Simulation summary

crystal	space group	method	result
ZnSbBO5	C2/c	r2SCAN	nearest-neighbour bond length d(B–O) 1.46 Å; nearest-neighbour bond length d(Zn–O) 1.90 Å; nearest-neighbour bond length d(Sb–O) 1.96 Å
YPt2GeSi	P4/nmm	r2SCAN	N(E_F) including spin-orbit coupling 0.49 per eV per atom
RuVNbTa	P4mm	r2SCAN	bulk modulus B_0 231 GPa
GaZn11La	C2/m	r2SCAN	electron occupation of the 4s subshell per gallium atom 1.5; normalized first moment of the occupied Ga 4s projected density of states about E_F -7.21 eV; electron occupation of the 4p subshell per gallium atom 3.4; normalized first moment of the occupied Ga 4p projected density of states about E_F -3.97 eV